r²SCAN+U predicts that Mg2 O4 V1 (I41/amd, No. 141) (remark: the magnetic order is undecided) has a total magnetic moment per atom of 0.1 μ_B/atom.
r²SCAN+U predicts that PdCrF6 (R-3) has a total magnetic moment per atom of 0.0 μ_B/atom.
DFT-r2SCAN gives Cu1 N3 Si2 (Imm2, No. 44) a total magnetic moment per atom of 0.0 μ_B/atom.
r²SCAN+rVV10 predicts that CsLuGeS4 (R-3) has a total magnetic moment per atom of 0.0 μ_B/atom.
DFT-r2SCAN predicts that Bi1 Pt1 Sr1 (Pnma, No. 62) has a total magnetic moment per atom of 0.0 μ_B/atom.
r²SCAN+rVV10 predicts that NdZnSb2 (P4/nmm) (remark: 4f moments left out) has a total magnetic moment per atom of 0.0 μ_B/atom.
DFT-PBE predicts that Be1 Li1 N1 (P21/c, No. 14) has a total magnetic moment per atom of 0.0 μ_B/atom.
r²SCAN+U predicts that Cl2 I1 Ti1 (P-1, No. 2) has a total magnetic moment per atom of 0.0 μ_B/atom.